DFT results

r2SCAN run on RuCo2Mg3 (P-3m1, trigonal), no spin finished: formation energy = 0.37 eV/atom
r²SCAN+rVV10 run on MnSc2HfSe6 (P63/mcm) (remark: the magnetic order is undecided) finished: net magnetic moment = 0.47 μB/atom
r2SCAN run on Fe3La2CaC6 (Amm2, orthorhombic) finished: shear modulus = 75 GPa, Young's modulus = 187 GPa
r²SCAN+U run on Na6Co4O9Cl (Cm) finished: formation energy = -1.42 eV/atom
PBEsol+DMFT at 600 K with a fixed double counting run on RhPd7Se4S4 (P-4, tetragonal), double counting: fixed, bands: pbesol, kelvin: 600 finished: magnetic ions' share of the states at the poorer edge of the gap by DMFT, taken as 0 if there is no gap or a wide band sets it = 0.00 %
AFQMC on the volume (with the RPA's size correction) run on LiZnScN2 (P3m1) finished: volume by AFQMC = 10.29 Å³ per atom, correction by AFQMC to the volume = 1.0 %, bulk modulus by AFQMC = 172 GPa
r2SCAN run on RuMnAs (P-62m, hexagonal) finished: formation energy = -0.39 eV/atom
r²SCAN+rVV10 run on AuSnF3 (I4/mmm) finished: net magnetic moment = 0.00 μB/atom